Calculated properties

Within PBE0@PBE, tetragonal WMoO6 (#103) (ε_biax = -1.5% in the (100) plane) is found to have a calculated smallest direct gap of 3.077 eV. tetragonal MnCo (#123) (ε_biax = -3% in the (110) plane) was studied in MEAM (force field), where its volume equals 11.2 Å³ per atom. tetragonal PtNi3Al4 (#123) (ε_biax = +2.4% in the (001) plane) was studied in PBEsol (remark: doubtful: it includes the strain energy of another functional's geometry), where its energy relative to the unstrained cell equals 6.708 meV/atom. Within LAK, hcp Ir (P63/mmc) (+3% biaxial strain in the (11-20) plane) (remark: doubtful) is found to have a mean Fermi velocity of 5.154 10⁵ m/s. Within r2SCAN, RbN2 (I4/mmm) (-0.75% biaxial strain in the (100) plane) is found to have a density of states within about 0.2 eV of the Fermi level of 0.648 states/eV per atom, a mean Fermi velocity of 3.371 10⁵ m/s, an energy relative to the unstrained cell of 0.399 meV/atom and a mean in-plane stress, positive in tension of -0.345 GPa. trigonal Ga2AlN2P (#156) was studied in MACE-MPA-0 (machine-learned potential), where its bulk modulus equals 107 GPa. trigonal YInAlN3 (#156) (ε_biax = -3% in the (0001) plane) was studied in PBEsol (remark: doubtful), where its hole mass (harmonic mean over directions) equals 0.640 m_e. rhombohedral BiTiO3 (#160) was studied in PBEsol, where its formation energy equals -2.11 eV per atom. orthorhombic vanadium pentoxide (V2O5) (#25) was studied in PBEsol, where its density equals 4.134 g/cm³, its mean distance to the nearest neighbour equals 1.754 Å, its lattice constant a equals 3.555 Å, its lattice constant b equals 6.965 Å, its lattice constant c equals 5.900 Å and its mean distance from the V site to its first shell of neighbours equals 1.890 Å. Experimentally, V2O5 (rhombic, Pmmn) has a density of 3.357 g/cm³ (291 K). An ultrathin sheet of VSn3S8 (strained +0.75% along both in-plane axes) was studied in RPBE (remark: doubtful: the cells may be in different spin or electronic states, so their differences needn't come from the stated change), where its net magnetic moment equals 0.08 μB per atom. L12 Pt3Ga (using the Pt3Al cell parameters) was studied in PBEsol, where its density of states within about 0.2 eV of the Fermi level equals 0.608 states/eV per atom and its mean Fermi velocity equals 3.609 10⁵ m/s. rhombohedral CoNi3Ge4 (#146) was studied in PBEsol, where its density equals 8.788 g/cm³, its mean distance to the nearest neighbour equals 2.405 Å, its lattice constant a equals 6.552 Å, its lattice constant c equals 8.014 Å and its mean distance from the Ge site to its 13 nearest neighbours equals 2.661 Å. cubic perovskite potassium niobate (ε_biax = +1% in the (001) plane) was studied in PBEsol, where its density equals 4.642 g/cm³, its mean distance to the nearest neighbour equals 2.165 Å, its shortest distance from Nb to its first shell of neighbours equals 1.986 Å, its longest distance from Nb to its first shell of neighbours equals 2.013 Å and its strain normal to the (001) plane equals -0.351 %. In the lab, unstrained KNbO3 (cubic perovskite, Pm-3m) shows a density of 4.634 g/cm³ (calculated from crystal structure). Within PBEsol, rock-salt ScN (Fm-3m) (+2.25% shear strain between [110] and [001]) is found to have a lowest optical phonon at the zone centre (negative if imaginary) of 298.1 cm⁻¹. monoclinic In3Ga3NSb5 (#8) was studied in PBE, where its formation energy equals -0.02 eV per atom. Within r2SCAN, tetragonal Sr4As2O (#139) is found to have a volume of 27.6 Å³ per atom.